Simulation summary

According to HSE06+D3(BJ), Ca12N4AsP3 (Pm, no. 6) (remark: doubtful: it includes the strain energy of another functional's geometry) has an energy relative to the composition-weighted average of Ca3NAs and Ca3NP in their Pnma forms of 1.058 meV/atom.